Simulation summary

1. BaZn2 (Imma): r2SCAN meta-GGA G-modulus 9 GPa, Young's modulus 24 GPa
2. TiV2S4 (No. 12): DFT (PBEsol) E_f -1.24 eV/atom
3. ScTiO2(AsO4) (Pna21): r2SCAN meta-GGA net magnetization 0.00 Bohr magnetons per atom
4. LiMnCrO3 (No. 5): r²SCAN+U theoretical direct gap Eg^dir 2.85 eV
5. KSbF6 (No. 68): r2SCAN meta-GGA V/N 16.6 Å^3/atom
6. SmTaO4 (I41/amd): DFT (PBE) (remark: 4f levels left out) theoretical band gap 4.50 eV [measured: SmTaO4 (monoclinic): optical gap = 3.68 eV (diffuse reflectance)]
7. LiMn2FeO4 (No. 31): r²SCAN+U max. atomic moment 3.98 μB, μ_0M_s 0.60 T, energy by which FM order is favored over the best competing order -206 meV per magnetic atom
8. Lu2MnO2I4 (No. 115): r2SCAN meta-GGA r2SCAN saturation magnetization μ_0M_s 0.00 T
9. Ti2Rh6B (No. 225): DFT (PBEsol) net magnetization 0.00 Bohr magnetons per atom
10. GeReF8 (No. 20): r2SCAN meta-GGA net magnetization 0.00 Bohr magnetons per atom
11. YTa2Ni9 (No. 166): r2SCAN meta-GGA V/N 12.8 Å^3/atom
12. Na2LiScBi2 (No. 115): HSE06 hybrid DFT theoretical band gap 1.54 eV